MAB phase Mn2AlB2 (Cmmm), at 600 K by r2SCAN -> percentage ratio of third-order to harmonic forces under classical thermal sampling 20, percentage contribution of four-phonon processes to the scattering of heat-carrying phonons 8, Wigner coherence term as a percentage of total κL 1
monoclinic Ba2Zn2P2O (C2/m, no. 12), calculated at 300 K by r2SCAN -> percentage ratio of third-order to harmonic forces under classical thermal sampling 22, percentage contribution of four-phonon processes to the scattering of heat-carrying phonons 7, Wigner coherence term as a percentage of total κL 5
rhombohedral NiGeO3 (R-3, no. 148), calculated at 600 K by r2SCAN+U -> percentage ratio of third-order to harmonic forces under classical thermal sampling 18, percentage contribution of four-phonon processes to the scattering of heat-carrying phonons 6, Wigner coherence term as a percentage of total κL 6
Zn2HfO4 (C2/m), at 300 K by r2SCAN -> percentage ratio of third-order to harmonic forces under classical thermal sampling 18, percentage contribution of four-phonon processes to the scattering of heat-carrying phonons 8, Wigner coherence term as a percentage of total κL 2